Calculated properties

a ferroelectric Pca2_1 Hf0.5Zr0.5O2(111) film sandwiched between Ru(0001) electrodes under short-circuit conditions (6 cation planes thick, ordered alloy, hcp Ru strained to fit the film, abrupt single-domain model, polarization counted from cubic fluorite, with Mo in place of the metal of the electrode's first plane at its top interface, polarized toward the top interface, at the interface that the polarization points toward) was studied in r2SCAN+rVV10 (remark: not checked against measurements), where its distance from the film's outermost cations to the electrode's first plane equals 2.67 Å, its buckling of the electrode's first plane equals 0.38 Å, its Bader charge of the nearer half of the electrode equals 1.08 e/nm², its mean Bader charge of the film's outermost O equals -1.31 e and its greatest height of the film's O beyond its outermost cations equals 1.17 Å.
Within r2SCAN+rVV10, a polar Pca2_1 Hf0.5Zr0.5O2(001) slab between two RuAl(110) electrodes held at the same potential (8 cation planes thick, ordered alloy, CsCl-type RuAl strained to fit the film, abrupt single-domain model, polarization counted from cubic fluorite, with 1/2 N added for each outermost cation at its top interface, polarized toward the top interface, at the interface that the polarization points away from) (remark: not checked against measurements) is found to have a distance from the film's outermost cations to the electrode's first plane of 2.71 Å, a buckling of the electrode's first plane of 0.27 Å, a Bader charge of the nearer half of the electrode of 3.58 e/nm², a mean Bader charge of the film's outermost O of -1.39 e and a greatest height of the film's O beyond its outermost cations of 1.55 Å.
Within r2SCAN+rVV10, a shorted capacitor of wurtzite Al0.67Sc0.33N (0001) on Pt(111) and under W(110) (8 cation planes thick, ordered alloy with zigzag chains of the rarer cation, fcc Pt and bcc W strained to fit the film, abrupt single-domain model, polarized toward the top interface, at the interface that the polarization points away from) (remark: not checked against measurements; an electrode reconstructed) is found to have a distance from the film's outermost cations to the electrode's first plane of 2.56 Å, a buckling of the electrode's first plane of 0.43 Å, a Bader charge of the nearer half of the electrode of 0.52 e/nm², a mean Bader charge of the film's outermost N of -1.83 e and a greatest height of the film's N beyond its outermost cations of 0.50 Å.
Within r2SCAN+rVV10, a wurtzite-type Al0.67Sc0.33N(0001) capacitor with Ti-terminated TiN(111) electrodes at zero bias (8 cation planes thick, ordered alloy with zigzag chains of the rarer cation, rock-salt TiN strained to fit the film, single domain, with 1/3 O added for each outermost cation at its top interface, polarized away from the top interface, at the interface that the polarization points away from) (remark: not checked against measurements; the electrode is strained by up to 5.6%; an interface reacted; the film reconstructed here) is found to have a distance from the film's outermost cations to the electrode's first plane of 2.41 Å, a buckling of the electrode's first plane of 0.08 Å, a Bader charge of the nearer half of the electrode of 11.10 e/nm², a mean Bader charge of the film's outermost N of -2.03 e, a mean Bader charge of the film's outermost O of -1.51 e and a greatest height of the film's N beyond its outermost cations of 1.09 Å.
Within r2SCAN+rVV10, a Pca2_1 HfO2(111) ferroelectric capacitor with Ag(111) electrodes under short-circuit boundary conditions (6 cation planes thick, fcc Ag strained to fit the film, abrupt single-domain model, polarization counted from cubic fluorite, at the interface that the polarization points away from) (remark: not checked against measurements; the electrode is strained by up to 7.0%; an electrode reconstructed) is found to have a distance from the film's outermost cations to the electrode's first plane of 3.50 Å, a buckling of the electrode's first plane of 1.79 Å, a Bader charge of the nearer half of the electrode of 1.04 e/nm², a mean Bader charge of the film's outermost O of -1.29 e and a greatest height of the film's O beyond its outermost cations of 1.17 Å.
Within r2SCAN+rVV10, a ferroelectric Pca2_1 Hf0.5Zr0.5O2(001) film sandwiched between O-terminated IrO2(100) electrodes under short-circuit conditions (8 cation planes thick, ordered alloy, rutile IrO2 strained to fit the film, abrupt single-domain model, polarization counted from cubic fluorite, with 1/2 O added and 1/2 H added for each outermost cation at its top interface, polarized away from the top interface, at the interface that the polarization points away from) (remark: not checked against measurements; the film reconstructed here) is found to have a distance from the film's outermost cations to the electrode's first plane of 2.17 Å, a buckling of the electrode's first plane of 0.33 Å, a Bader charge of the nearer half of the electrode of 0.29 e/nm², a mean Bader charge of the film's outermost H of 0.65 e, a mean Bader charge of the film's outermost O of -1.05 e and a greatest height of the film's H beyond its outermost cations of 2.05 Å.
a wurtzite-phase Al0.67Sc0.33N(0001) layer between two molybdenum (110) contacts held at the same potential (8 cation planes thick, ordered alloy with zigzag chains of the rarer cation, bcc Mo strained to fit the film, abrupt single-domain model, with Sc in place of all the outermost cations at its top interface, polarized away from the top interface, at the interface that the polarization points away from) was studied in r2SCAN+rVV10 (remark: not checked against measurements; the film reconstructed here), where its distance from the film's outermost cations to the electrode's first plane equals 2.63 Å, its buckling of the electrode's first plane equals 0.33 Å, its Bader charge of the nearer half of the electrode equals 4.77 e/nm², its mean Bader charge of the film's outermost N equals -1.64 e and its greatest height of the film's N beyond its outermost cations equals 1.16 Å.
a shorted capacitor of tetragonal (P4mm) KNbO3 (001) between TiN(001) electrodes (17 cation planes thick, ending in KO, rock-salt TiN strained to fit the film, started as one domain, polarity named as it started, at the interface that the polarization points toward) was studied in r2SCAN+rVV10 (remark: not checked against measurements; the electrode is strained by up to 6.0%; the film split into two opposed domains, so its polarization and field are only means), where its distance from the film's outermost cations to the electrode's first plane equals 2.67 Å, its buckling of the electrode's first plane equals 0.88 Å, its Bader charge of the nearer half of the electrode equals 3.03 e/nm², its mean Bader charge of the film's outermost O equals -1.21 e and its greatest height of the film's O beyond its outermost cations equals 0.38 Å.
Within r2SCAN+rVV10, a shorted capacitor of wurtzite ZnO (0001) between O-ended IrO2(101) electrodes (8 cation planes thick, rutile IrO2 strained to fit the film, abrupt single-domain model, at the interface that the polarization points away from) (remark: not checked against measurements) is found to have a distance from the film's outermost cations to the electrode's first plane of 1.98 Å, a buckling of the electrode's first plane of 0.10 Å, a Bader charge of the nearer half of the electrode of 0.96 e/nm², a mean Bader charge of the film's outermost O of -1.10 e and a greatest height of the film's O beyond its outermost cations of 1.10 Å.
a polar Pca2_1 Hf0.5Zr0.5O2(001) slab between two ZrN(110) electrodes held at the same potential (8 cation planes thick, ordered alloy, rock-salt ZrN strained to fit the film, abrupt single-domain model, polarization counted from cubic fluorite, at the interface that the polarization points away from) was studied in r2SCAN+rVV10 (remark: not checked against measurements; the electrode is strained by up to 6.4%; an electrode reconstructed; the film reconstructed here), where its distance from the film's outermost cations to the electrode's first plane equals 2.87 Å, its buckling of the electrode's first plane equals 1.55 Å, its Bader charge of the nearer half of the electrode equals 2.79 e/nm², its mean Bader charge of the film's outermost O equals -1.36 e and its greatest height of the film's O beyond its outermost cations equals 1.50 Å.
a ferroelectric Pca2_1 Hf0.5Zr0.5O2(001) film sandwiched between W(110) electrodes under short-circuit conditions (8 cation planes thick, ordered alloy, bcc W strained to fit the film, abrupt single-domain model, polarization counted from cubic fluorite, with Nb in place of the metal of the electrode's first plane at its top interface, polarized away from the top interface, at the interface that the polarization points toward) was studied in r2SCAN+rVV10 (remark: not checked against measurements), where its distance from the film's outermost cations to the electrode's first plane equals 2.54 Å, its buckling of the electrode's first plane equals 0.34 Å, its Bader charge of the nearer half of the electrode equals -0.19 e/nm², its mean Bader charge of the film's outermost O equals -1.26 e and its greatest height of the film's O beyond its outermost cations equals 0.88 Å.
a ferroelectric Pca2_1 Hf0.5Zr0.5O2(001) film sandwiched between Ta-terminated TaN(111) electrodes under short-circuit conditions (8 cation planes thick, ordered alloy, rock-salt TaN strained to fit the film, abrupt single-domain model, polarization counted from cubic fluorite, with 1 O added for each outermost cation at its top interface, polarized away from the top interface, at the interface that the polarization points toward) was studied in r2SCAN+rVV10 (remark: not checked against measurements), where its distance from the film's outermost cations to the electrode's first plane equals 2.54 Å, its buckling of the electrode's first plane equals 0.53 Å, its Bader charge of the nearer half of the electrode equals 1.60 e/nm², its mean Bader charge of the film's outermost O equals -1.33 e and its greatest height of the film's O beyond its outermost cations equals 1.36 Å.
a short-circuited V(001)/KNbO3(001)/V(001) capacitor with a tetragonal P4mm film (16 cation planes thick, ending in NbO2 below and KO above, bcc V strained to fit the film, abrupt single-domain model, polarized away from the top interface, reached by spontaneous reversal from the opposite polarity, at the interface that the polarization points toward) was studied in r2SCAN+rVV10 (remark: not checked against measurements; the electrode is strained by up to 5.8%), where its distance from the film's outermost cations to the electrode's first plane equals 1.92 Å, its buckling of the electrode's first plane equals 0.00 Å, its Bader charge of the nearer half of the electrode equals 4.06 e/nm², its mean Bader charge of the film's outermost O equals -1.26 e and its greatest height of the film's O beyond its outermost cations equals -0.04 Å.
a ferroelectric Pca2_1 HfO2(001) film sandwiched between W(110) electrodes under short-circuit conditions (8 cation planes thick, bcc W strained to fit the film, abrupt single-domain model, polarization counted from cubic fluorite, with 1 O removed for each outermost cation at its top interface, polarized toward the top interface, at the interface that the polarization points away from) was studied in r2SCAN+rVV10 (remark: not checked against measurements), where its distance from the film's outermost cations to the electrode's first plane equals 2.75 Å, its buckling of the electrode's first plane equals 0.25 Å, its Bader charge of the nearer half of the electrode equals 2.92 e/nm², its mean Bader charge of the film's outermost O equals -1.26 e and its greatest height of the film's O beyond its outermost cations equals 1.44 Å.
the short-circuited ZrB2/wz-Ga0.67Sc0.33N/ZrB2 heterostructure (Zr-terminated electrodes, all layers (0001)-oriented) (8 cation planes thick, ordered alloy with zigzag chains of the rarer cation, AlB2-type ZrB2 strained to fit the film, single domain, at the interface that the polarization points toward) was studied in r2SCAN+rVV10 (remark: not checked against measurements; an interface reacted; the film reconstructed here), where its distance from the film's outermost cations to the electrode's first plane equals 2.74 Å, its buckling of the electrode's first plane equals 0.09 Å, its Bader charge of the nearer half of the electrode equals 10.48 e/nm², its mean Bader charge of the film's outermost N equals -1.73 e and its greatest height of the film's N beyond its outermost cations equals 1.45 Å.
Within r2SCAN+rVV10, an Ir(110)/m-ZrO2(001) (P21/c)/Ir(110) capacitor under short-circuit boundary conditions (8 cation planes thick, clamped to the polar phase's lattice, twofold axis a along the polar phase's long axis, fcc Ir strained to fit the film, abrupt single-domain model, at the narrower of its two interfaces) (remark: not checked against measurements) is found to have a distance from the film's outermost cations to the electrode's first plane of 2.65 Å, a buckling of the electrode's first plane of 0.12 Å, a Bader charge of the nearer half of the electrode of -0.09 e/nm², a mean Bader charge of the film's outermost O of -1.19 e and a greatest height of the film's O beyond its outermost cations of 1.00 Å.
a shorted capacitor of tetragonal (P4mm) PbZr0.5Ti0.5O3 (001) between Au(001) electrodes (16 cation planes thick, ending in (Zr,Ti)O2 below and PbO above, ordered alloy, fcc Au strained to fit the film, abrupt single-domain model, polarized toward the top interface, at the interface that the polarization points toward) was studied in r2SCAN+rVV10 (remark: not checked against measurements), where its distance from the film's outermost cations to the electrode's first plane equals 2.66 Å, its buckling of the electrode's first plane equals 0.13 Å, its Bader charge of the nearer half of the electrode equals -1.84 e/nm², its mean Bader charge of the film's outermost O equals -1.21 e and its greatest height of the film's O beyond its outermost cations equals -0.43 Å.
Within r2SCAN+rVV10, a Pca2_1 Hf0.5Zr0.5O2(111) ferroelectric capacitor with Rh(111) electrodes under short-circuit boundary conditions (6 cation planes thick, ordered alloy, fcc Rh strained to fit the film, abrupt single-domain model, polarization counted from cubic fluorite, with 1/2 H added for each outermost cation at its top interface, polarized away from the top interface, at the interface that the polarization points toward) (remark: not checked against measurements) is found to have a distance from the film's outermost cations to the electrode's first plane of 2.74 Å, a buckling of the electrode's first plane of 0.18 Å, a Bader charge of the nearer half of the electrode of -1.10 e/nm², a mean Bader charge of the film's outermost O of -1.25 e and a greatest height of the film's O beyond its outermost cations of 0.78 Å.
a shorted capacitor of wurtzite Zn0.67Mg0.33O (0001) between V-ended VN(111) electrodes (8 cation planes thick, ordered alloy with zigzag chains of the rarer cation, rock-salt VN strained to fit the film, single domain, at the interface that the polarization points toward) was studied in r2SCAN+rVV10 (remark: not checked against measurements; an electrode reconstructed; an interface reacted; the film reconstructed here), where its distance from the film's outermost cations to the electrode's first plane equals 2.72 Å, its buckling of the electrode's first plane equals 0.06 Å, its Bader charge of the nearer half of the electrode equals 9.34 e/nm², its mean Bader charge of the film's outermost O equals -1.33 e and its greatest height of the film's O beyond its outermost cations equals 1.51 Å.
Within r2SCAN+rVV10, a short-circuited Ag(001)/PbTiO3(001)/Ag(001) capacitor with a tetragonal P4mm film (16 cation planes thick, ending in TiO2 below and PbO above, fcc Ag strained to fit the film, abrupt single-domain model, polarized toward the top interface, reached by spontaneous reversal from the opposite polarity, at the interface that the polarization points away from) (remark: not checked against measurements; the electrode is strained by up to 5.0%; the film reconstructed here) is found to have a distance from the film's outermost cations to the electrode's first plane of 2.57 Å, a buckling of the electrode's first plane of 0.02 Å, a Bader charge of the nearer half of the electrode of 2.31 e/nm², a mean Bader charge of the film's outermost O of -1.19 e and a greatest height of the film's O beyond its outermost cations of 0.34 Å.
Within r2SCAN+rVV10, a shorted capacitor of monoclinic (P21/c) HfO2 (001) between Ir(110) electrodes (8 cation planes thick, clamped to the polar phase's lattice, twofold axis a along the polar phase's long axis, fcc Ir strained to fit the film, abrupt single-domain model, at the wider of its two interfaces) (remark: not checked against measurements) is found to have a distance from the film's outermost cations to the electrode's first plane of 2.64 Å, a buckling of the electrode's first plane of 0.37 Å, a Bader charge of the nearer half of the electrode of -0.28 e/nm², a mean Bader charge of the film's outermost O of -1.17 e and a greatest height of the film's O beyond its outermost cations of 1.07 Å.